With PBE, we obtain for Ga_Sn in orthorhombic SnGe7 (No. 25) (substituted fraction x = 1/4) a D(E) averaged from about 0.4 eV below to about 0.4 eV above EF of 0.114 states/eV per atom.

With LDA, we obtain for neutral V_Si in trigonal SnGe6Si (No. 156) (32-atom supercell) a D(E) averaged from about 0.4 eV below to about 0.4 eV above EF of 0.214 states/eV per atom.